First-principles data

* V_O–N complex near the m-HfO2(001)/a-SiO2 interface, 1.5 Å into the monoclinic HfO2 from interface 1: TASK (remark: one site in one model; a metastable level in HSE06; includes a wider rearrangement of the stack; the same calculation in HSE06 missed its lab check) thermodynamic transition level ε(+5/+4) referenced to the valence band maximum of monoclinic HfO2 0.76 eV, thermodynamic transition level ε(+2/+1) referenced to the valence band maximum of monoclinic HfO2 1.90 eV, thermodynamic transition level ε(+1/0) referenced to the valence band maximum of monoclinic HfO2 0.87 eV